{"compound": "monoclinic zirconium dioxide", "space_group": "P2₁/c, no. 14", "system": "nearest-neighbor F_O–Fᵢ pair, energetically preferred configuration in each charge state", "method": "HSE06", "remark": "not checked against measurements", "E(0/1−) - E_VBM [eV]": 5.17, "dε(0/-1)/dP, referenced to the VBM [meV/GPa]": 11, "pressure dependence of the (0/-1) level depth below E_C, d(E_C − E_T)/dP [meV/GPa]": -15}
{"compound": "a-InGaZnO₄ at a low density of 5.24 g/cm³", "system": "O atom (bonded to 1 In and 2 Ga; to 1 In, 2 Ga and 1 Zn without the defect; 3.97 Å from the defect) at an O vacancy holding one H (charge +1; as H on metal; the missing O was bonded to 2 In and 2 Zn; nearest metals In at 2.0 Å, Zn at 2.2 Å, In at 2.2 Å, Zn at 2.3 Å and Ga at 3.4 Å)", "method": "r²SCAN", "remark": "not checked against measurements; a learned potential made the glass; without the cell's charged background, about 0.2 eV higher per unit of positive charge; with the core hole its sign may differ", "initial-state chemical shift of the O 1s binding energy from its mean in the defect-free film [eV]": 0.29, "initial-state contribution to the O 1s binding energy shift, referenced to the same atom with no defect present [eV]": -0.01}
{"compound": "breakup of the free GaCl₂(NH₂)⁻ ion into separated GaCl₂ and NH₂⁻ fragments", "method": "ωB97M-V//ωB97X-D3(BJ)", "remark": "not checked against measurements", "ΔE_diss(0 K) [eV]": 4.14}
{"compound": "gas-phase abstraction Cu(iPr-amd) + OH → Cu(CH3CH(CH3)NC(CH2)NCH(CH3)CH3) + H2O", "system": "iPr-amd: N,N'-diisopropylacetamidinate", "method": "ωB97M-V//ωB97X-D3(BJ)", "Eckart tunneling correction factor for the highest transition state at 100 °C": 1, "Eckart tunneling correction factor for the highest transition state at 200 °C": 1, "Eckart tunneling correction factor for the highest transition state at 300 °C": 1, "Eckart tunneling correction factor for the highest transition state at 400 °C": 1}
{"compound": "additional F atom in a-W₂N", "system": "in one cell, at the highest saddle of the easiest endless path, with nearby atoms W 2.07, N 2.24, N 2.27, N 2.35, W 2.49 Å away, without zero-point energy", "method": "RPBE on rescaled r2SCAN geometries", "remark": "not checked against measurements; for H in metallic glasses such barriers are mostly above the measured ones; a learned potential made the glass", "activation energy of permeability (per atom, from F₂ gas) [eV]": 0.40}
{"compound": "otherwise clean germanium (001)-(2×1) surface", "system": "reaction H* + H* → H2(g) (recombinative desorption) at neighbouring atoms of two dimers in one row (Ge-H and Ge-H), periodic surface cell, 2.56 nm²", "method": "transition-state theory on r2SCAN+rVV10", "remark": "this method missed its lab check on barriers", "log10(k/s⁻¹) at 300 °C": 0.6, "log10(k/s⁻¹) at 400 °C": 2.5, "log10(k/s⁻¹) at 500 °C": 3.9}
{"compound": "indium(III) arsenide", "space_group": "F4̄3m, no. 216", "system": "inclusion of four hexagonally stacked layers on (111), two-interface total", "method": "PBEsol on r2SCAN geometries", "remark": "not checked against measurements", "planar fault energy [mJ/m²]": 63.9}
{"compound": "t-phase ZrO₂ (P42/nmc) with 6.25% Ga (cation-site basis) and 1.56% compensating O vacancies (O-site basis)", "system": "lattice-matched to the polar phase's (111) plane under -3% biaxial strain, own minimum-energy orientation, cation disorder from a single Zr₃₀Ga₂O₆₃ SQS", "method": "r2SCAN+rVV10", "remark": "the tetragonal cell is distorted, and is tetragonal only on average", "V per cation [Å³]": 33.35, "(σ_xx + σ_yy)/2 with z along the plane normal, tensile positive [GPa]": -3.0}
{"compound": "amorphous Si2N2O with 1.7 NH2, 3.4 OH and 3.4 NH per nm²", "system": "C atom (in C2H4O; bonded to H, O and C, and to N of the surface) of reacted MeCHO (turned into C2H6NO (with NH2 from the slab, on Si)), areal coverage of 0.85 per square nanometer", "method": "r2SCAN ΔSCF on r2SCAN+rVV10 geometries", "remark": "not checked against measurements; one small patch, and a learned potential made the glass; the surface is metastable, as it has a lower form; other products may be lower", "core-level C 1s binding-energy shift (relative to C bonded to H, O and C in gaseous MeCHO) [eV]": -1.52, "initial-state part of the C 1s shift (relative to C bonded to H, O and C in gaseous MeCHO) [eV]": 0.17, "final-state (screening) part of the C 1s shift (relative to C bonded to H, O and C in gaseous MeCHO) [eV]": -1.69}
{"compound": "clean W(110) surface", "system": "reaction MoO2Cl2 → MoO2Cl2* (between the inhibitors) at a full inhibitor layer of pyridine (bound by pyridine → C5H4N* + ½ H2; 4.7 per nm²), simulation cell cross-section 1.48 nm²", "method": "optB88-vdW//r2SCAN+rVV10", "remark": "not checked against measurements; the adsorbed precursor is ionized, so this holds only at about one per cell; the inhibitors move aside, over an unknown barrier; the top may be a constrained point on the way into the layer", "activation energy E_a referenced to the adsorbed state [eV]": 0.71}
{"compound": "SiH₃F adsorbate on Mo(110)", "method": "r2SCAN+rVV10//rev-vdW-DF2", "remark": "the same calculation in rev-vdW-DF2 missed its lab check on binding energies", "free energy of adsorption with harmonic vibrational contributions at 200 °C and 10 Pa [eV]": -1.67, "free energy of adsorption with harmonic vibrational contributions at 300 °C and 10 Pa [eV]": -1.42, "free energy of adsorption with harmonic vibrational contributions at 400 °C and 10 Pa [eV]": -1.17}
{"compound": "otherwise H-covered 4H-SiC(000-1) with bilayer steps", "system": "reaction SiHCl3(g) → SiCl3* + H* (dissociative adsorption; SiCl3 goes to the C atom and H to the Si atom) at an atom of a step's edge and a top atom bonded to it (bare Si and bare C), 2.62 nm² cell", "method": "RPBE//r2SCAN+rVV10", "remark": "not checked against measurements", "energy of adsorption before reaction, with negative values for bound states [eV]": 0.22, "overall reaction energy, from the separated reactants to the product [eV]": -2.04}
{"compound": "the reaction CH3CH2OH* + F* → CH3CH2O* + HF* on Rh(111)", "method": "harmonic transition-state theory on optB88-vdW//rev-vdW-DF2", "remark": "the same calculation in rev-vdW-DF2 missed its lab check on barriers", "log10 of the backward rate constant in site⁻¹ s⁻¹ at 300 °C and unit coverages": 11.4}
{"compound": "beta-gallium(III) oxide", "space_group": "C2/m, no. 12", "system": "point defect Ti_Ga, energetically preferred configuration in each charge state", "method": "DD-r2SCAN", "remark": "not checked against measurements", "relaxation volume in charge state 0 [Å³]": 3.7}
{"compound": "amorphous HfO2 with 6.7 OH per nm²", "system": "tetrakis(dimethylamido)hafnium adsorbed on a full inhibitor layer of methanesulfonic acid (bound by MeSO3H + OH* → CH3SO3* + H2O; 4.2 per nm²), 1.19 nm² cell, gas at 10 Pa", "method": "transition-state theory on r2SCAN+rVV10", "remark": "not checked against measurements; one patch of a glass that a learned potential made; with estimated vibrations", "log10 of the equilibrium fractional coverage of the molecular (non-dissociated) precursor state at 250 °C, ignoring its reactions": -13.6}
{"compound": "gaseous TeH(NCO)⁺", "system": "doublet, cation of: hydrido(isocyanato)tellurium", "method": "ωB97X-D3(BJ)", "zero-point energy E_ZP [eV]": 0.552, "lowest harmonic frequency [cm⁻¹]": 128, "largest harmonic wavenumber [cm⁻¹]": 2351}
{"compound": "an adlayer of atomic Cl on Al-terminated Al3Ti(110)", "system": "1.4 nm² cell", "method": "RPBE//rev-vdW-DF2", "remark": "not checked against measurements; the surface itself rearranges; may be far too high, as forms that rebuild the surface were set aside", "E_f per adsorbate at 10.0 nm⁻² (average, referenced to Cl₂(g)) [eV]": -1.75, "E_f per adsorbate at 11.4 nm⁻² (average, referenced to Cl₂(g)) [eV]": -1.59, "E_f per adsorbate at 12.9 nm⁻² (average, referenced to Cl₂(g)) [eV]": -1.46}
{"compound": "beta-silicon nitride", "system": "point defect Ir_Si, charge +1, atom: Si with 4 N at 1.70 to 1.76 Å, 2.9 Å from the defect", "method": "r2SCAN ΔSCF", "remark": "such values missed their lab check; the frozen core may make Si's shifts 10 to 20% too large", "ΔBE(Si 2p) vs. defect-free bulk [eV]": 0.67, "initial-state Si 2p binding-energy shift with respect to the pristine crystal [eV]": 0.76, "final-state term of the Si 2p CLS (referenced to the defect-free bulk) [eV]": -0.09}
{"compound": "ZnO:Ge (P6₃mc) with [Ge] = 8.8×10²⁰ cm⁻³ (2.08% of Zn sites)", "system": "neutral dopants on a regular lattice, r2SCAN cell of the dopant-free crystal", "method": "r²SCAN", "remark": "not checked against measurements", "Δ_SOC(E_F − E_C) for the undoped host with rigid bands at the same electron concentration n [eV]": 0.000}
{"compound": "lone Ru adatom on an Zr-doped Ru(0001) surface (1/4 of top-layer sites substituted)", "method": "r2SCAN+rVV10", "remark": "the added element's arrangement is assumed", "minimum adatom–Ru distance in the ground-state adsorption geometry [angstrom]": 2.40, "vertical adatom height in the most favourable adsorption site, referenced to the clean surface's outermost atom [angstrom]": 1.35, "QTAIM (Bader) charge at the minimum-energy site [e]": -0.34, "Hirshfeld spin moment (absolute value) of the adsorbed atom at its global-minimum adsorption site [μ_B]": 0.88}
{"compound": "gaseous Mo(PF3)5", "system": "name: pentakis(trifluorophosphine)molybdenum", "method": "ωB97M-V//ωB97X-D3(BJ)", "phosphorus 3p content of the orbital containing the added electron in the relaxed negative ion [%]": 37, "molybdenum 4d content of the orbital containing the added electron in the relaxed negative ion [%]": 32, "fluorine 2p content of the orbital containing the added electron in the relaxed negative ion [%]": 8, "molybdenum 5s content of the orbital containing the added electron in the relaxed negative ion [%]": 5, "phosphorus 3s content of the orbital containing the added electron in the relaxed negative ion [%]": 5, "fraction of the relaxed anion's excess-electron orbital outside the occupied free-atom shells [%]": 10}
{"compound": "amorphous SiO2 with 4.1 OH per nm²", "system": "reaction O-H* + (O)2BCl* → (O)3B* + HCl (later ligand exchange; following O-H* + BCl3 → O-BCl2* + HCl and then O-H* + O-BCl2* → (O)2BCl* + HCl; the grafted B is bonded to two O of the surface), 1.45 nm² cell", "method": "r2SCAN+rVV10", "remark": "this method missed its lab check on barriers; may be largely strain; one patch of a glass that a learned potential made", "activation energy from the start of the reaction path [eV]": 1.84, "activation energy of the reverse reaction starting from the adsorbed products [eV]": 0.52}
{"compound": "Σ83 (735)[11-2] symmetric tilt grain boundary in diamond-cubic Si", "method": "r²SCAN", "distance from the center of the largest interstitial hole to the nearest nucleus [angstrom]": 2.79}
{"compound": "clean Cu₂O(111) surface", "system": "ordered monolayer of C6H6O (R-OH → RO* + H*, R = phenyl, H* on a surface anion), surface density 4.84 molecules per nm², 3 in each cell", "method": "rev-vdW-DF2", "remark": "this kind of calculation missed its lab check; such changes were mostly too negative; a non-stoichiometric surface may be more stable; not every molecule is bonded to the surface; protons moved, so the layer isn't quite the equation's product; includes a rearrangement of the surface", "coating-induced work function change Δφ from the vacuum level shift under flat-band conditions [eV]": -0.38}